gaseous Fe(CO)4(N2) (name: tetracarbonyl(dinitrogen)iron) was studied in ωB97X-D3(BJ), where its zero point energy (ZPE) equals 1.163 eV.